DFT results

We ran RPBE//rev-vdW-DF2 on AlCl2F adsorbed on the ZrAl3(110) surface, D0₂₃ structure, Al-terminated (remark: the same calculation in rev-vdW-DF2 missed its lab check on binding energies) and found that its free energy of adsorption with harmonic vibrational contributions at 200 °C and 10 Pa is -0.23 eV, its free energy of adsorption with harmonic vibrational contributions at 300 °C and 10 Pa is 0.03 eV and its free energy of adsorption with harmonic vibrational contributions at 400 °C and 10 Pa is 0.29 eV. When Al(CH3)2Cl adsorbed on Al/Cu-terminated η2-CuAl(001) (axes b < c < a) is calculated with RPBE//rev-vdW-DF2 (remark: the same calculation in rev-vdW-DF2 missed its lab check on binding energies), the free energy of adsorption with harmonic vibrational contributions at 200 °C and 10 Pa is 0.62 eV, the free energy of adsorption with harmonic vibrational contributions at 300 °C and 10 Pa is 0.90 eV and the free energy of adsorption with harmonic vibrational contributions at 400 °C and 10 Pa is 1.18 eV. When Al(N(CH3)2)2I adsorbed on Al/Cu-terminated θ-CuAl2(101) is calculated with RPBE//rev-vdW-DF2 (remark: the same calculation in rev-vdW-DF2 missed its lab check on binding energies), the free energy of adsorption with harmonic vibrational contributions at 200 °C and 10 Pa is 0.73 eV, the free energy of adsorption with harmonic vibrational contributions at 300 °C and 10 Pa is 1.05 eV and the free energy of adsorption with harmonic vibrational contributions at 400 °C and 10 Pa is 1.37 eV. We ran r2SCAN+rVV10//rev-vdW-DF2 on CH2CNCCH on the mixed cobalt/silicon-terminated CoSi2 (110) surface (remark: the same calculation in rev-vdW-DF2 missed its lab check on binding energies) and found that its free energy of adsorption with harmonic vibrational contributions at 200 °C and 10 Pa is -3.01 eV, its free energy of adsorption with harmonic vibrational contributions at 300 °C and 10 Pa is -2.67 eV and its free energy of adsorption with harmonic vibrational contributions at 400 °C and 10 Pa is -2.34 eV. When AlCl3* on Al-terminated Ni2Al3(10-11) is calculated with RPBE//rev-vdW-DF2 (remark: the same calculation in rev-vdW-DF2 missed its lab check on binding energies), the free energy of adsorption with harmonic vibrational contributions at 200 °C and 10 Pa is -0.56 eV, the free energy of adsorption with harmonic vibrational contributions at 300 °C and 10 Pa is -0.31 eV and the free energy of adsorption with harmonic vibrational contributions at 400 °C and 10 Pa is -0.07 eV. When CH3OH adsorbed on Mo/Si-terminated tetragonal MoSi2(110) is calculated with r2SCAN+rVV10//rev-vdW-DF2 (remark: the same calculation in rev-vdW-DF2 missed its lab check on binding energies), the free energy of adsorption with harmonic vibrational contributions at 200 °C and 10 Pa is 0.24 eV, the free energy of adsorption with harmonic vibrational contributions at 300 °C and 10 Pa is 0.47 eV and the free energy of adsorption with harmonic vibrational contributions at 400 °C and 10 Pa is 0.71 eV. When AlH2(Me-amd)* on Co(0001) (Me-amd: N,N'-dimethylacetamidinate) is calculated with r2SCAN+rVV10//rev-vdW-DF2 (remark: the same calculation in rev-vdW-DF2 missed its lab check on binding energies), the free energy of adsorption with harmonic vibrational contributions at 200 °C and 10 Pa is -0.94 eV, the free energy of adsorption with harmonic vibrational contributions at 300 °C and 10 Pa is -0.63 eV and the free energy of adsorption with harmonic vibrational contributions at 400 °C and 10 Pa is -0.32 eV. We ran rev-vdW-DF2 on CH3CHCH2 adsorbed on Si/Ti-terminated C54-TiSi2(131) (axes a < b < c) (remark: this method missed its lab check on binding energies) and found that its free energy of adsorption with harmonic vibrational contributions at 200 °C and 10 Pa is 0.07 eV, its free energy of adsorption with harmonic vibrational contributions at 300 °C and 10 Pa is 0.36 eV and its free energy of adsorption with harmonic vibrational contributions at 400 °C and 10 Pa is 0.64 eV. When the CH3CH2CH2CH3/Ir(100) adsorption system is calculated with rev-vdW-DF2 (remark: this method missed its lab check on binding energies), the free energy of adsorption with harmonic vibrational contributions at 200 °C and 10 Pa is 0.53 eV, the free energy of adsorption with harmonic vibrational contributions at 300 °C and 10 Pa is 0.76 eV and the free energy of adsorption with harmonic vibrational contributions at 400 °C and 10 Pa is 0.99 eV. We ran r2SCAN+rVV10//rev-vdW-DF2 on AlClF2 on the mixed aluminum/ruthenium-terminated RuAl (110) surface (remark: the same calculation in rev-vdW-DF2 missed its lab check on binding energies; some starts fell apart, so it may be short-lived; the slab's lower magnetic state isn't used) and found that its free energy of adsorption with harmonic vibrational contributions at 200 °C and 10 Pa is -0.98 eV, its free energy of adsorption with harmonic vibrational contributions at 300 °C and 10 Pa is -0.73 eV and its free energy of adsorption with harmonic vibrational contributions at 400 °C and 10 Pa is -0.47 eV. We ran r2SCAN+rVV10//rev-vdW-DF2 on CH3CH(CH3)NCH2* on Al-terminated NiAl(100) (remark: the same calculation in rev-vdW-DF2 missed its lab check on binding energies) and found that its free energy of adsorption with harmonic vibrational contributions at 200 °C and 10 Pa is -1.58 eV, its free energy of adsorption with harmonic vibrational contributions at 300 °C and 10 Pa is -1.29 eV and its free energy of adsorption with harmonic vibrational contributions at 400 °C and 10 Pa is -1.01 eV. When Rh(100) with adsorbed cyclo-C(CH2CH3)CH2CH2CH2CH is calculated with optB88-vdW//rev-vdW-DF2 (remark: the same calculation in rev-vdW-DF2 missed its lab check on binding energies), the free energy of adsorption with harmonic vibrational contributions at 200 °C and 10 Pa is -0.34 eV, the free energy of adsorption with harmonic vibrational contributions at 300 °C and 10 Pa is -0.05 eV and the free energy of adsorption with harmonic vibrational contributions at 400 °C and 10 Pa is 0.23 eV.